Calculated properties

## CrTc2C2 (P63/mmc), (10-11) surface, no spin
r2SCAN meta-GGA results
E$_{surf}$: 3.27 J m-2

## MoTlKO$_{4}$ (C2/m), gap: G0W0
the Bethe-Salpeter equation (on r²SCAN's bands, from G0W0's gap) results
computed optical gap (first bright exciton, based on the G₀W₀ band gap): 4.80 eV

## Sc$_{2}$Ge$_{2}$Se$_{5}$ (P$\bar{3}$m1)
r²SCAN+rVV10 with the gap of HSE06, with independent particles results
k$_{film}$(365 nm): 3.47
film RI at 365 nm: 3.36

## ZnMgLi$_{5}$As$_{3}$ (Cm)
ensemble Monte Carlo (on r²SCAN's valleys corrected by HSE06) results
drop in electron drift velocity from its peak to its value at twice the peak field: 16 %
electron v$_{d}$,max: 1.04 10⁷ cm/s
applied field needed to bring electrons to 90% of their highest drift velocity: 100 kV/cm
longitudinal electron mobility (∥ E, Monte Carlo): 140 cm2/V·s
ensemble-averaged electron energy at a field strength of 100 kV/cm: 0.110 eV
transient electron drift velocity averaged over the initial 50 nm at 100 kV/cm: 0.91 10⁷ cm/s

## BeB2CN4 (Pmmn)
HSE06 hybrid DFT results
formation enthalpy: -0.92 eV atom⁻¹

## SnTe (R3m)
r²SCAN+rVV10 results
bulk modulus: 37 GPa
expt.: SnTe (rock-salt, Fm-3m): bulk modulus 42 GPa

## GaCaBaNaS$_{4}$ (I$\bar{4}$)
r2SCAN meta-GGA results
theoretical density: 3.24 g/cm3
E$_{coh}$ per atom: 4.18 eV atom⁻¹

## HfBi$_{2}$O$_{4}$Se (P2$_{1}$/c)
HSE06 hybrid DFT results
computed band-gap energy: 1.60 eV